{"formula": "MgGdAg(10-10)", "sg": "P-62m, No. 189", "case": "film 6.6 angstroms in thickness", "xc": "hybrid DFT (HSE06)", "remark": "not the ground state; doubtful: the cell's symmetry or starting geometry may have kept it from a lower structure", "density of states within about 0.2 eV of the Fermi level [states/eV per atom]": 0.605, "spin polarisation near the Fermi level [%]": 11.08}
{"formula": "BaY4In5", "sg": "P4/mmm", "case": "(110) surface, 8.0 Å film", "xc": "WC", "density of states within about 0.2 eV of the Fermi level [states/eV per atom]": 0.976}
{"formula": "TaVB3", "sg": "Cmcm", "case": "(001) surface, 4.6 Å film", "xc": "hybrid DFT (HSE06)", "density of states within about 0.2 eV of the Fermi level [states/eV per atom]": 0.355}
{"formula": "TiNbMo2N4", "sg": "P-6m2", "case": "(11-20) surface, 7.1 Å film", "xc": "DFT-PBEsol", "density of states within about 0.2 eV of the Fermi level [states/eV per atom]": 0.596}
{"formula": "LaScZn2(110)", "sg": "P4/mmm, No. 123", "case": "film 4.9 angstroms in thickness", "xc": "DFT (r2SCAN)", "density of states within about 0.2 eV of the Fermi level [states/eV per atom]": 1.181}
{"formula": "Hf6Al2N(111)", "sg": "Fm-3m, No. 225", "case": "film 10.0 angstroms in thickness", "xc": "hybrid DFT (HSE06)", "density of states within about 0.2 eV of the Fermi level [states/eV per atom]": 0.662}
{"formula": "BaPtZn3", "sg": "Cmc21", "xc": "HISS", "density of states within about 0.2 eV of the Fermi level [states/eV per atom]": 0.445}
{"formula": "AuCu4(110)", "sg": "I4/mmm, No. 139", "case": "film 7.7 angstroms in thickness", "xc": "MS0", "density of states within about 0.2 eV of the Fermi level [states/eV per atom]": 0.304}
{"formula": "AuCuIn", "case": "thin film exposing the (001) face, ca. 14 Å thick, in the ordered crystal's own setting, outermost In sites occupied by Sn", "xc": "DFT-PBEsol", "remark": "doubtful", "density of states within about 0.2 eV of the Fermi level [states/eV per atom]": 0.384}
{"formula": "PdAu2Al6(001)", "sg": "Immm, No. 71", "case": "film 19.0 angstroms in thickness", "xc": "MS0", "density of states within about 0.2 eV of the Fermi level [states/eV per atom]": 0.401}
{"formula": "U2CrN3(010)", "sg": "Immm, No. 71", "case": "film 3.7 angstroms in thickness", "xc": "DFT-PBEsol", "density of states within about 0.2 eV of the Fermi level [states/eV per atom]": 1.168, "spin polarisation near the Fermi level [%]": 85.20}
{"formula": "CuAl3(11-20)", "sg": "R-3m, No. 166", "case": "film 4.2 angstroms in thickness", "xc": "hybrid DFT (HSE06)", "density of states within about 0.2 eV of the Fermi level [states/eV per atom]": 0.325}